With r2SCAN+D4, we obtain for CsRbBr2F2 (space group I4mm) an average volume per atom of 28.6 Å³/atom. With MS1, we obtain for B2TaW2 (space group P4/mbm) a density of states N(E) averaged over approximately E_F ± 0.2 eV of 0.465 states/eV per atom.